{"compound": "wurtzite aluminum nitride", "system": "Ni atom occupying an Al lattice site (Ni_Al), charge 0, spin 3/2, about C3v symmetry, nucleus: Al with 4 N at 1.88 to 1.90 Å, 3.08 Å from the atom with the most spin, mean of 3 alike", "method": "HSE", "remark": "the isotropic part lacks core polarization", "²⁷Al isotropic hyperfine coupling constant [MHz]": -0.26, "axial part b of the aluminum-27 hyperfine interaction (A∥ = A_iso + 2b) [MHz]": 0.61}